Simulation summary

(110)-oriented CoF2 surface, reaction Co(acac)* + F* → Co vacancy + CoF(acac)(g) at a top Co atom (originally bonded to 5 F), 1.25 nm² slab cell / HSE06-D3(BJ)//r2SCAN+rVV10 (remark: not checked against measurements) / desorption energy of the etch product 3.95 eV
m-HfO2(-111) fluorinated to 18.3 F atoms/nm², one impact of a neutral 5 eV F atom, normal incidence, aimed 0.1 Å from the highest Hf atom, on a line passing 0.54 Å from an F 1.8 Å above the top and 0.10 Å from an Hf at the top, slab at 0 K / PBEsol on r2SCAN geometries (remark: not checked against measurements; one trajectory, not a mean) / lasting energy change (of the relaxed slab holding the F and whatever left it, at rest, over the untouched slab and the free projectile) -1.30 eV
an O vacancy near the interface of amorphous SiO2 on β-Ga2O3(010), 3.7 Å into the β-Ga2O3 from interface 1, at a site bonded to 3 Ga / TASK (remark: one site in one model; the same calculation in HSE06 missed its lab check) / effective correlation energy U (charge +1) -0.37 eV
dissociation of SiHCl3* into SiCl3* and H* on the Si-terminated C54 TiSi2(111) surface precovered with 13.2 F atoms/nm², slab cell with a surface area of 1.36 nm² / optB88-vdW//rev-vdW-DF2 (remark: the same calculation in rev-vdW-DF2 missed its lab check on clean surfaces' barriers; the surface itself rearranges; the layer rearranges into a lower form than its reference; the barrier may be too high, as the path starts above the reactants' lowest state; counts from the reactant's rearranged layer; the top may be too high, as its layer is in a higher form than the reactant's; the search may have missed a lower arrangement of the layer; may include a further rebuilding of the surface; the layer is metastable) / activation barrier from the adsorbed reactant 2.24 eV